Computed values

Ag12Al5Ga (P-62m) by WC (remark: doubtful: it includes the strain energy of another functional's geometry) -> Ag₂Al–Ag₂Ga mixing energy (P6̄2m endmembers as reference) 0.909 meV per atom